Calculated properties

With DFT (r2SCAN), we obtain for ScTiBN [Cmcm] an average volume per atom of 11.1 Å³ per atom.

With DFT (r2SCAN), we obtain for MnGaAlTe4 [I-4] an average volume per atom of 31.8 Å³ per atom.

Calculations on Li6Hg2S5 [Fmm2] with DFT (r2SCAN) yield an average volume per atom of 21.3 Å³ per atom.

Calculations on MgMnO2 [C2/m] with r²SCAN+U yield an average volume per atom of 10.2 Å³ per atom.

Calculations on AlB3O3N(BO3) [P-6] with DFT (r2SCAN) yield an average volume per atom of 10.2 Å³ per atom.

With r²SCAN+D3, we obtain for SiH4 [I-43m] an average volume per atom of 13.2 Å³ per atom.

With DFT (r2SCAN), we obtain for ScMnCoNi3 [R3m] an average volume per atom of 12.9 Å³ per atom.

With DFT (r2SCAN), we obtain for Sr2CrRuO5 [I4mm] an average volume per atom of 13.1 Å³ per atom.

With DFT (r2SCAN), we obtain for Au3P3H4 [C2/c] an average volume per atom of 17.5 Å³ per atom.

Calculations on RbAlC4 [P6222] with DFT (r2SCAN) yield an average volume per atom of 28.9 Å³ per atom.

Calculations on NaAsSeS [Pm] with rev-vdW-DF2 yield an average volume per atom of 23.6 Å³ per atom.

With DFT (r2SCAN), we obtain for ordered Ba0.5Ca0.5Cu4 [P6/mmm] an average volume per atom of 18.7 Å³ per atom.